Computed values

| Crystal | Case | Method | Distance between the H and F atoms that become bonded in the reaction [Å] | Mayer bond order for the hydrogen–fluorine bond established in the course of the reaction |
|---|---|---|---|---|
| entrance-channel complex of the gas-phase Nb(NH2)F4 + NH3 → Nb(NH2)2F3 + HF protolysis | spin singlet | ωB97X-D3(BJ) | 2.54 | 0.00 |
| the reactant complex of the gas-phase protolysis Hf(NH2)F3 + NH3 → Hf(NH2)2F2 + HF | singlet | ωB97X-D3(BJ) | 2.86 | 0.00 |